hydroxylated monoclinic ZrO2(-111), with 4.5 bridging OH per nm², reaction [C2H5O]* + HfCl4 → Cl* + [C2H5O]HfCl3 at a full inhibitor layer of ethanol (bound by EtOH + OH* → C2H5O* + H2O; 4.5 per nm²), less one molecule per cell,, 1.33 nm² cell by optB88-vdW//r2SCAN+rVV10 (remark: not checked against measurements) → overall reaction energy, separated reactants to separated products -0.10 eV
a 3-atom Pd cluster on bare tetragonal W2N(001), of the β-Mo2N type, lowest form found, unreacted with the surface by r2SCAN+rVV10 (remark: this method missed its lab check; rests on an intact structure that is metastable against reacting with the surface; the slab's magnetism may be an artefact; the surface is metastable, as it has a lower form) → binding energy per atom relative to isolated adatoms (positive = bound) -0.26 eV, binding energy of one atom to the rest of the adsorbed cluster, relative to an isolated adatom (positive if bound) 0.41 eV, average binding energy per atom of the supported cluster, free-atom reference (positive = bound) 4.55 eV